- FeCr3Nb2 [R-3m, no. 166], Ti-on-Nb substitution (Ti(Nb)), 1 in every 8 substituted: GGA-PBEsol N(E) within ~0.4 eV of EF 1.311 states/eV per atom, electron spin polarization in an energy window around EF 5.24 %, total spin moment ms of the cell 3.979 μB, largest on-site spin moment 0.823 μB
- Sn3Y4 [I-43d, no. 220]: LDA N(E) within ~0.4 eV of EF 0.543 states/eV per atom
- Cu3Ag4 [R-3m, no. 166], neutral Ag-site vacancy (V(Ag)) (next to 9 Ag and 3 Cu), 28 atoms per supercell: r²SCAN+SOC N(E) within ~0.4 eV of EF 0.275 states/eV per atom
- Ni3Pt2Co3 [P-4m2, no. 115]: r²SCAN+rVV10 N(E) within ~0.4 eV of EF 0.799 states/eV per atom, electron spin polarization in an energy window around EF -66.51 %, largest on-site spin moment 2.143 μB
- PtIr3Eu2 [R-3m, no. 166]: mBEEF N(E) within ~0.4 eV of EF 2.139 states/eV per atom, electron spin polarization in an energy window around EF 75.99 %, largest on-site spin moment 6.603 μB
- AlCuIrTi [F-43m, no. 216]: mBEEF N(E) within ~0.4 eV of EF 0.616 states/eV per atom
- CuGe [P6_3/mmc, no. 194], neutral Cu antisite on the Ge site (Cu(Ge)), 32 atoms per supercell: BEEF-vdW N(E) within ~0.4 eV of EF 0.328 states/eV per atom
- ScHfZr2N [P2/m], W substituting for Sc, 1 in 6: HSE06 N(E) within ~0.4 eV of EF 0.623 states/eV per atom
- Sn2Pt9Co [P4/mmm, no. 123], Zn-on-Sn substitution (Zn(Sn)), 1 in every 4 substituted: GGA-PBEsol (remark: not the ground state) N(E) within ~0.4 eV of EF 0.861 states/eV per atom, electron spin polarization in an energy window around EF -23.94 %, total spin moment ms of the cell 7.271 μB, largest on-site spin moment 2.211 μB
- PdRh2Ru [P4/mmm, no. 123], Cu-on-Ru substitution (Cu(Ru)), 1 in every 8 substituted: r²SCAN N(E) within ~0.4 eV of EF 1.161 states/eV per atom
- AgPd4Sr [F-43m, no. 216], Ca-on-Sr substitution (Ca(Sr)), 1 in every 4 substituted: MS1 N(E) within ~0.4 eV of EF 0.599 states/eV per atom
- Y4C5 [Pbam, no. 55], Hf-on-Y substitution (Hf(Y)) (5-fold site), 1 in every 16 substituted: LDA (remark: doubtful: the cells may differ in a second way, such as a distortion that only some of them made, so their differences needn't come from the stated change) N(E) within ~0.4 eV of EF 0.318 states/eV per atom
- InZn2Hf3 [P4/mmm, no. 123]: vdW-DF2 N(E) within ~0.4 eV of EF 0.871 states/eV per atom
- W3TiN4 [Imm2, no. 44], neutral native N interstitial (N(i)), 32 atoms per supercell: GGA-PBEsol N(E) within ~0.4 eV of EF 0.338 states/eV per atom
- AlFeGe [P4/nmm, no. 129]: LDA N(E) within ~0.4 eV of EF 0.659 states/eV per atom
- ordered Mg0.875Zn0.125 [P3m1, no. 156], neutral Zn-site vacancy (V(Zn)), 72 atoms per supercell: GGA-PBEsol N(E) within ~0.4 eV of EF 0.367 states/eV per atom